crystal	space group	theory	remark	result
tetragonal ScZrRuCo	P4mm, No. 99	PET-OMat-S (machine-learned potential)	-	volume per atom 16.5 Å³/atom
tetragonal Ga4NPSbAs	I-4, No. 82	r2SCAN meta-GGA	without LO-TO splitting	maximum zone-center phonon frequency (no LO-TO splitting) 530 cm⁻¹